Calculated properties

Ta5Mo2 (space group R-3m); PET-OMAD-S (machine-learned potential); G_VRH 49.77 GPa; isotropic Young's modulus in the Voigt–Reuss–Hill (VRH) scheme 137.7 GPa; stiffness matrix element C11 255.5 GPa; stiffness matrix element C12 167.2 GPa; stiffness matrix element C13 163.3 GPa; stiffness matrix element C33 269.3 GPa
Ti2Co3Ir3 (space group R-3m); HSE; stiffness matrix element C33 556.1 GPa; stiffness matrix element C44 139.2 GPa; VRH Poisson's ratio 0.255; polycrystalline longitudinal elastic wave velocity v_l 6.021 km s⁻¹; aggregate shear-wave velocity V_S 3.452 km s⁻¹; Debye characteristic temperature from elastic data 488.1 K